Simulation summary

| Formula | Method | Minimum atom–atom distance between film and substrate [angstrom] | Interface dipole barrier [eV] |
|---|---|---|---|
| P63/mmc Ti(0001) on P63/mmc WSe2(0001) | r2SCAN+rVV10 | 2.56 | 0.43 |